Simulation summary

formula & system & theory & remark & result \\
\hline
Si-I & substitutional B dopant paired with interstitial Cr, charge 0, spin 5/2, about C3v symmetry, nucleus: Si with 4 Si at 2.35 to 2.36 Å, 4.61 Å from the atom with the most spin, mean of 3 alike & r2SCAN on HSE06 geometries & - & Voronoi spin population of the atom 0.010 electrons \\
the reaction CH2C* → CH2* + C* on Mo/N-terminated β-Mo2N(001) & - & r2SCAN+rVV10//rev-vdW-DF2 & not checked against measurements & reaction energy at infinite separation of the adsorbed species -0.18 eV \\
otherwise adsorbate-free Si0.5Ge0.5(001) 2×1 surface, epitaxially strained to Si (−2.0%) & reaction PH* → P* + H* (decomposition of an adsorbed fragment; the group's H moves to a surface Si atom that is two bonds from its site) bridging the two atoms of one dimer (Si and Si), surface cell area 2.36 nm² & r2SCAN+rVV10 & one random arrangement of the alloy; the path was followed in a higher electronic state & zero-point vibrational energy (ZPVE) correction to the reaction energy 0.00 eV \\
a free-standing (101) film of 5 cation layers cut from tetragonal (P42/nmc) HfO2 & indexed on a 3.6 × 3.6 × 5.2 Å cell, 2×1 cell, bare & r2SCAN+rVV10 & not checked against measurements; the k-mesh can miss a band edge & average bulk-based EA of the two surfaces 2.50 eV \\
an adlayer of NH on Si-terminated C49-TiSi2(021) (axes a < c < b) & 1.36 nm² cell & r2SCAN+rVV10//rev-vdW-DF2 & not checked against measurements & average formation energy per adsorbate with respect to NH3 and H2 gases, 0.7 adsorbates/nm² -0.83 eV; average formation energy per adsorbate with respect to NH3 and H2 gases, 2.2 adsorbates/nm² -0.76 eV; average formation energy per adsorbate with respect to NH3 and H2 gases, 3.7 adsorbates/nm² -0.72 eV; average formation energy per adsorbate with respect to NH3 and H2 gases, 5.9 adsorbates/nm² -0.68 eV; average formation energy per adsorbate with respect to NH3 and H2 gases, 7.4 adsorbates/nm² -0.59 eV \\
amorphous phase of In-Ga-Zn-O with 1:3:6 cation stoichiometry & O atom (neighbours Ga at 1.87 Å (which has 4 O), Ga at 1.91 Å (4 O), Ga at 1.91 Å (4 O)), quenched structure 3, no defects, broadening of 1 eV, energy axis shifted so the ZnO peak matches experiment & r2SCAN with a full core hole & not checked against measurements; a learned potential made the glass & maximum cross-section σ_max of the 1st of 3 O K-edge absorption peaks 1.39 Mb; O K-edge absorption cross section at the 2nd of 3 peaks 1.05 Mb; O K-edge absorption cross section at the 3rd of 3 peaks 0.45 Mb \\
clean tungsten (110) surface & reaction MoCl5 → MoCl4* + Cl* at a full inhibitor layer of pyridine (bound by pyridine → C5H4N* + ½ H2; 4.7 per nm²), surface cell area 1.48 nm², p = 10 Pa & transition-state theory on r2SCAN+rVV10 & not checked against measurements; each molecule is taken to wait as the bound ion; from a constrained structure, not a true saddle; the adsorbed precursor is ionized, so this holds only at about one per cell; the inhibitors move aside, over an unknown barrier; the product can fall back, so it assumes a further step that takes 1 s; the top may be a constrained point on the way into the layer; with estimated vibrations & common logarithm of the net per-site reaction rate in s⁻¹ at 250 °C, competition from other reactions ignored -4.7; common logarithm of the net per-site reaction rate in s⁻¹ at 400 °C, competition from other reactions ignored -3.9; common logarithm of the net per-site reaction rate in s⁻¹ at 550 °C, competition from other reactions ignored -3.5 \\
initially bare (110) surface of rutile SnO2 after exchanging 4.7 oxygen atoms per square nanometer for 2 chlorine atoms apiece & reaction O(surface) + Cl2(g) → 2 Cl(surface) + 1/2 O2(g), surface unit cell of 1.29 nm² & r2SCAN+rVV10 & not checked against measurements; sensitive to the slab's thickness & integral reaction energy at this coverage, averaged from zero coverage -1.21 eV \\
ion-pair process e⁻ + Co(CO)2(NO)(N2) → [Co(CO)(NO)(N2)]⁻ + [CO]⁺ + e⁻ (gas phase) & - & B2GP-PLYP-D3(BJ)//ωB97X-D3(BJ) & not checked against measurements; the double hybrid and the other functionals disagree & thermochemical threshold Eth(0 K) 14.92 eV \\
AlN(10-10) (clean surface) & C atom (bonded to H and 2 C; C-C 1.39 Å) of intact adsorbed pyridine, coverage = 1.08/nm2 & r2SCAN ΔSCF on r2SCAN+rVV10 geometries & not checked against measurements; less sure, as electrons probably drifted into a level that the hole pulls down & core-level C 1s binding-energy shift (relative to C bonded to H and 2 C in gaseous pyridine, 1.39 and 1.39 Å from its heavy neighbours) 0.15 eV; final-state (screening) part of the C 1s shift (relative to C bonded to H and 2 C in gaseous pyridine, 1.39 and 1.39 Å from its heavy neighbours) -1.49 eV \\
gas-phase dissociation Ni(MeCp)(allyl) → Ni(MeCp) + allyl & - & B2GP-PLYP-D3(BJ)//ωB97X-D3(BJ) & not checked against measurements & bond dissociation energy D_0 3.47 eV \\
dehydrated amorphous SiO2 with strained, exposed Si sites and 1.4 free OH/nm² & N atom (in C6H18MoN3; bonded to 2 C and Mo; one of 3 alike) of reacted Mo(NMe2)4 (split into C6H18MoN3 (on O) and C2H6N (on Si)), coverage = 0.69/nm2 & r2SCAN ΔSCF on r2SCAN+rVV10 geometries & not checked against measurements; one small patch, and a learned potential made the glass; the surface is metastable, as it has a lower form; other products may be lower & core-level N 1s binding-energy shift (relative to N bonded to 2 C and Mo in gaseous Mo(NMe2)4) 0.19 eV; initial-state part of the N 1s shift (relative to N bonded to 2 C and Mo in gaseous Mo(NMe2)4) 0.96 eV; final-state (screening) part of the N 1s shift (relative to N bonded to 2 C and Mo in gaseous Mo(NMe2)4) -0.77 eV \\